First-principles data

ThTe (110) (Pm-3m) on top of CdZnTe2 (100) (P-4m2) [zincblende (110)] was studied in r2SCAN+rVV10 (remark: this method failed a lab check: work of separation), where its work of separation equals 0.990 J/m².
Within r2SCAN+rVV10, TaB2 (10-12) (P6/mmm) on top of KZnF3 (100) (Pm-3m) (remark: this method failed a lab check: work of separation) is found to have a work of separation of 1.79 J/m².
Within r2SCAN+rVV10, As2Te3 (001) (C2/m) on top of Cu2S (100) (P4_32_12) is found to have a work of separation of 0.474 J/m², a shortest distance across of 2.36 Å and an interface dipole of -0.946 eV.
Within HSE06 with spin–orbit coupling, GaN/Al0.5Ga0.5N on GaN(0001) is found to have an electron barrier from the first layer into the second of 0.559 eV, a calculated first layer's gap of 3.22 eV and a calculated second layer's gap of 4.12 eV.
Within r2SCAN+rVV10 with HSE06 band edges, K (100) (Im-3m) deposited on GeAsSe (001) (Pnna) (remark: this method failed a lab check: a barrier's change between two metals on one substrate) is found to have an electron barrier of 0.527 eV and a hole barrier of 1.75 eV.
Within r2SCAN+rVV10 with HSE06 band edges, I41/amd YSi2(001) on Fm-3m CaS(100) (remark: this method failed a lab check: a barrier's change between two metals on one substrate) is found to have an electron barrier of 0.799 eV and a hole barrier of 2.60 eV.
CaLa5Se8 (space group I-4) was studied in r2SCAN meta-GGA, where its formation energy equals -2.31 eV per atom.
Within r2SCAN+rVV10 with HSE06 band edges, R-3m GeSb2Te4(0001) on C2/c YNbO4(010) is found to have a valence offset (film less substrate) of 3.57 eV and a conduction offset (film less substrate) of -1.38 eV.
Within r2SCAN meta-GGA, La8Ge5Te (space group I-4) is found to have a density of 6.33 g/cm³, an energy above competing phases of 20 meV/atom, a cohesive energy of 4.86 eV/atom and a states at Fermi level of 0.78 per eV per atom.
SrMg2Sb2 (10-11) (P-3m1) on top of SnO2 (101) (P4_2/mnm), fit 2 was studied in r2SCAN+rVV10, where its work of separation equals 1.48 J/m², its shortest distance across equals 1.99 Å and its interface dipole equals -1.85 eV.
CaHBr (001) (P4/nmm) on top of GdGaO3 (001) (Pnma) was studied in r2SCAN+rVV10, where its work of separation equals 0.382 J/m², its shortest distance across equals 3.08 Å and its interface dipole equals -0.583 eV.
Au (110) (Fm-3m) deposited on LiTa3O8 (110) (C2/c) was studied in r2SCAN+rVV10 with HSE06 band edges (remark: this method failed a lab check: a barrier's change between two metals on one substrate), where its electron barrier equals 0.981 eV and its hole barrier equals 3.92 eV.